{"formula": "Bi2Te3", "case": "free-standing 2D crystal, double layer, interlayer rotation 180°, Te–Te eclipsed across the interface", "xc": "HSEsol", "theoretical smallest valence-to-conduction band gap at the same k-point [eV]": 1.325}
{"formula": "CdSiSeTe2", "case": "free-standing 2D crystal", "xc": "rev-vdW-DF2", "theoretical bandgap energy [eV]": 0.00}
{"formula": "CdHgZn2Se4", "sg": "P3m1", "case": "2/2 SL", "xc": "PBE+D4", "remark": "doubtful: it includes the strain energy of another functional's geometry", "formation energy from the elements [eV/atom]": -0.49}
{"formula": "In3Ga3P5As", "sg": "Cm", "case": "1/1 SL", "xc": "PBEsol", "theoretical density [g/cc]": 4.692, "mean nearest-neighbour distance [Å]": 2.408, "unit-cell parameter a [Å]": 6.969, "unit-cell parameter b [Å]": 12.07, "lattice parameter c [Å]": 6.987, "β (conventional cell) [°]": 109.4}
{"formula": "GeSSe", "case": "sheet, two layers, turned 180°, Se over S", "xc": "SevenNet-l3i5+D3(BJ) (machine-learned potential)", "bilayer E_bind per unit area [J m⁻²]": 0.225}
{"formula": "MnBi2Te4", "case": "sheet, two layers, parallel, Te over Bi", "xc": "LDA", "net magnetization [μB/atom]": 0.71}
{"formula": "HfS2", "case": "sheet, two layers, parallel, S over S", "xc": "LDA", "EA [eV]": 5.49}
{"formula": "MgCdO2", "sg": "P-4m2", "xc": "MACE-MPA-0 (machine-learned potential)", "second-order elastic constant C44 [GPa]": 42.85, "maximum phonon frequency at Γ (simulation cell) [1/cm]": 480.1, "ν_VRH": 0.358, "longitudinal sound speed in the polycrystalline material [km s⁻¹]": 5.312, "speed of sound (shear waves, polycrystal) [km s⁻¹]": 2.500, "Debye temperature (elastic) [K]": 343.8}
{"formula": "In2Te3", "case": "free-standing 2D crystal, 2L, parallel orientation, Te eclipsing Te", "xc": "PBE+D3(BJ)", "work function [eV]": 5.31}
{"formula": "Ru2Co2Zn2SiGe", "sg": "P-4m2", "case": "1/1 SL", "xc": "r2SCAN", "remark": "doubtful: it includes the strain energy of another functional's geometry", "formation energy from the elements [eV/atom]": -0.20}
{"formula": "PtS2", "case": "free-standing 2D crystal, 2L, parallel orientation, S eclipsing S", "xc": "r2SCAN", "ionisation energy [eV]": 6.31}
{"formula": "NbCr2RuC2", "sg": "P4mm", "xc": "PBE", "formation energy from the elements [eV/atom]": 0.03}
{"formula": "NaAgIn2Se4", "sg": "Pc", "case": "2/2 SL", "xc": "PBEsol", "average electron effective mass [m0]": 0.07}
{"formula": "MoS2", "case": "sheet", "xc": "PBE+D3(BJ)", "theoretical bandgap energy [eV]": 1.77}
{"formula": "Hf2S2TeSe", "sg": "P3m1", "xc": "LDA (VWN)", "mean density of states in a window of roughly ±0.4 eV centred on EF [states/eV per atom]": 0.176}
{"formula": "CaCl2", "sg": "Fm-3m", "xc": "GW (G0W0@PBE)", "theoretical bandgap energy [eV]": 7.55, "measured": "CaCl2 (Pnnm): band gap 10.5 eV (single crystal, XPS and quantum yield)"}